harmonic transition-state theory on optB88-vdW//rev-vdW-DF2 predicts that the reaction Ru(PhEt)(chd)* → Ru(chd)* + PhEt* on Ru(0001) precovered with 7.5 NH per nm² (1.59 nm² cell, PhEt: ethylbenzene, chd: 1,3-cyclohexadiene) (remark: the same calculation in rev-vdW-DF2 missed its lab check on clean surfaces' barriers; DFT didn't follow the whole path; may be too fast, as any rise to the separated fragments isn't counted) has a log10 of the forward rate constant in s⁻¹ (200 °C) of -2.1, a log10 of the forward rate constant in s⁻¹ (300 °C) of 0.4, a log10 of the forward rate constant in s⁻¹ (400 °C) of 2.2 and a log10 of the reaction probability per collision from the gas (300 °C, if the layer doesn't block it) of -7.6.
harmonic transition-state theory on RPBE//rev-vdW-DF2 gives the reaction Ir(EtCp)(chd)* → Ir(cyclo[CH2CHCHCHCHCH])(EtCp)* + H* on Ir(111) (chd: 1,3-cyclohexadiene) (remark: the reactant is unbound in this method, so this means little) a log10 of the forward rate constant in s⁻¹ (200 °C) of 13.0, a log10 of the forward rate constant in s⁻¹ (300 °C) of 13.1 and a log10 of the forward rate constant in s⁻¹ (400 °C) of 13.1.
harmonic transition-state theory on RPBE//rev-vdW-DF2 predicts that the dissociation of adsorbed NH3 into adsorbed NH2 and H on Mo(321) has a log10 of the forward rate constant in s⁻¹ (200 °C) of 5.8, a log10 of the forward rate constant in s⁻¹ (300 °C) of 6.9, a log10 of the forward rate constant in s⁻¹ (400 °C) of 7.6, a log10 of the backward rate constant in s⁻¹ (300 °C, per site at unit coverages) of -4.1 and a log10 of the reaction probability per collision from the gas (300 °C) of -2.3.
harmonic transition-state theory on rev-vdW-DF2 gives the surface step CH2CH* + O* → C2H2* + OH* on the (111) face of rhodium (remark: this method missed its lab check on barriers; a lower path, on which other bonds change too, may exist) a log10 of the forward rate constant in s⁻¹ (200 °C, per site at unit coverages) of 2.0, a log10 of the forward rate constant in s⁻¹ (300 °C, per site at unit coverages) of 4.0, a log10 of the forward rate constant in s⁻¹ (400 °C, per site at unit coverages) of 5.3 and a log10 of the backward rate constant in s⁻¹ (300 °C, per site at unit coverages) of 2.6.